Simulation summary

BaTmNpO6 (P-31c)
functional: r2SCAN shifted to the HSE06 gap
refractive index extrapolated to infinite wavelength: 1.96
optical dielectric constant: 3.85
RI at 589 nm: 2.02
birefringence Δn at long wavelengths: 0.118
optical birefringence at 589 nm: 0.132
Abbe no.: 20